r²SCAN+U run on Li3Ni2SbO6 (space group Fddd) finished: net spin moment = 0.00 μB/atom
r²SCANh run on KMo2O5 (space group P-1) finished: net spin moment = 0.01 μB/atom
r²SCAN+rVV10 run on silver magnesium chloride (AgMgCl₃) (space group R-3) finished: net spin moment = 0.00 μB/atom
PBEsol run on Ni₂Ir₃Zn₃ intermetallic (space group P4/mmm) finished: net spin moment = 0.00 μB/atom
r²SCAN+rVV10 run on potassium iridium boride (KIr₃B₂) (space group P-3c1) finished: net spin moment = 0.00 μB/atom
r2SCAN run on Sc16Pt7Ge8 (space group P1) finished: net spin moment = 0.03 μB/atom
r²SCAN+U run on scandium molybdenum oxide (Sc₃MoO₇) (space group C222₁) (remark: the magnetic order is undecided) finished: net spin moment = 0.09 μB/atom
r2SCAN run on vanadium molybdenum carbide (VMoC) (space group P31m) finished: net spin moment = 0.00 μB/atom